Computed values

Calculations on the (131) surface of SrFe2O4 (space group Cmc21) with r2SCAN (remark: perhaps lowered by a distortion) yield an E_surf of 1.2 J/m².
Calculations on the (101) surface of CsCdTe2 (space group P21/c) with r2SCAN+rVV10 (remark: perhaps lowered by a distortion) yield an E_surf of 0.2 J/m².